DFT results

## dissociative electron ionisation of isolated Fe(C2H4)(CO)4 (products: Fe(CO)4, C2H4⁺, 2 e⁻)
r2SCAN-D4//ωB97X-D3(BJ) results
remark: not checked against measurements; the double hybrid and the other functionals disagree; a ground state's spin is unsure
thermochemical threshold energy at 0 K: 11.55 eV

## low-density a-InGaZnO4 model with ρ = 5.53 g·cm⁻³, O atom (bonded to 3 In and 1 Ga; 3.03 Å from the defect) at interstitial H (charge -1; as a hydroxyl; nearest metals Zn at 2.3 Å, In at 2.5 Å, In at 2.6 Å, In at 3.0 Å and Ga at 3.5 Å)
HSE06 on r2SCAN geometries results
remark: such values missed their lab check; a learned potential made the glass; metals trap two of the electrons, and in HSE06 such forms are almost never as stable as charge +1; includes a lasting rearrangement of the glass
quadrupole coupling C_Q of ¹⁷O: -2.91 MHz

## GeCl2···H pre-reaction complex for gas-phase abstraction leading to GeCl + HCl, spin multiplicity 2
ωB97X-D3(BJ) results
Ge-Cl distance (bond that the reaction breaks): 2.14 Å
Ge-Cl Mayer bond order (bond that the reaction breaks): 1.08
H-Cl distance (bond that the reaction forms): 3.00 Å
H-Cl Mayer bond order (bond that the reaction forms): 0.02

## substitutional W impurity at a lattice site 2.1 Å beneath the (0001) surface of Ru
r2SCAN+rVV10 on rescaled rev-vdW-DF2 geometries results
remark: the same calculation in rev-vdW-DF2 missed its lab check on pure metals
substitution energy (W taken from solid W, Ru returned to solid Ru): -0.61 eV
segregation energy (from the like site 4.2 Å deep, negative if this site is favored): -0.46 eV

## rutile TiO2–SiO2 with (110) superlattice ordering, 1 and 1 cation planes in turn, stress-free, space group Pmm2, the ideal rutile cell's axes a ≤ b, single domain at 0 K and fixed strain
DFT-PBEsol results
remark: the same calculation in r2SCAN+rVV10 missed its lab check; the cell is polar, so this may be a frozen ferroelectric's response; undoped rutile TiO2 comes out much too soft
mean static permittivity: 35.7
static permittivity normal to the layers: 26.2
static permittivity along a: 33.6
static permittivity along b: 33.6
static permittivity along c: 40.0

## t-phase Hf0.5Zr0.5O2 (space group P42/nmc) with 12.5 cation% Sc and 12.5 cation% Nb, zero pressure, one Hf12Zr12Sc4Nb4O64 SQS
DFT-HSE06 results
remark: the same calculation in r2SCAN+rVV10 missed its lab check; the tetragonal cell is distorted, and is tetragonal only on average
mean static permittivity (at fixed strain): 45.7
lowest principal static permittivity (at fixed strain): 19.3
middle principal static permittivity (at fixed strain): 42.6
highest principal static permittivity (at fixed strain): 75.1

## the gas-phase dissociation ZnMe(OtBu)⁺ → ZnMe⁺ + OtBu
ωB97M-V//ωB97X-D3(BJ) results
remark: not checked against measurements
dissociation energy at 0 K: 2.38 eV

## amorphous In-Ga-Zn oxide (In:Ga:Zn = 2:2:1), Zn atom (with a share of the trapped electrons; neighbours O at 1.92, 1.96 and 2.33 Å; nearest metal In at 2.61 Å; 2.41 Å from the defect) at interstitial H (charge -1; as a hydroxyl; nearest metals Zn at 2.4 Å, In at 2.7 Å, In at 2.8 Å, Ga at 2.9 Å and In at 3.1 Å)
r2SCAN ΔSCF results
remark: not checked against measurements; a learned potential made the glass; metals trap two of the electrons, and in HSE06 such forms are almost never as stable as charge +1; without the cell's charged background, about 0.2 eV higher per unit of positive charge
core-level Zn 2p binding-energy shift (relative to its element's mean in the defect-free film): -0.28 eV